Task: estimate the r2SCAN result for SrRhGa [Pnma].
Answer: per-atom electron population of the occupied Rh(4d) states 8.6, normalized first moment of the occupied Rh 4d projected density of states about E_F -2.12 eV, per-atom electron population of the occupied Ga(4s) states 1.4, normalized first moment of the occupied Ga 4s projected density of states about E_F -6.46 eV, per-atom electron population of the occupied Ga(4p) states 2.3 and normalized first moment of the occupied Ga 4p projected density of states about E_F -2.45 eV

Task: estimate the r2SCAN result for Sc3RuB7 [Cmcm].
Answer: B_0 204 GPa